revPBE predicts that WNbMo₂ (P2/m) has a density of electronic states g(E) within roughly 0.2 eV on either side of the Fermi level of 0.464 states/eV per atom and a Fermi velocity averaged over the Fermi surface of 7.116 10⁵ m/s.

DFT-PBE gives Pt₂Sn₃ (P6₃/mmc) a density of electronic states g(E) within roughly 0.2 eV on either side of the Fermi level of 0.330 states/eV per atom.